* entrance-channel complex of the gas-phase MoOF₄ + SiH(NH₂)₃ → MoH(O)F₃ + SiF(NH₂)₃ reaction, singlet; second reactant: a molecular model of a hydride on nitride; surface modeled: silicon nitride: ωB97X-D3(BJ) entropy with respect to the infinitely separated reactants (298 K, 1 bar) -167.1 J/(mol K), Mo···N separation in the additional bonding contact between the reactants 2.40 Å, bond order (Mayer) of the additional Mo···N bonding interaction between the reactants 0.41, overall charge on the first reactant's atoms by Hirshfeld (stockholder) partitioning -0.16 e
* PtCl₂(CO)₂···SiH₂ reactant complex on the gas-phase insertion pathway to Pt(SiH₂Cl)Cl(CO)₂, singlet: ωB97X-D3(BJ) entropy with respect to the infinitely separated reactants (298 K, 1 bar) -146.3 J/(mol K), overall charge on the first reactant's atoms by Hirshfeld (stockholder) partitioning 0.24 e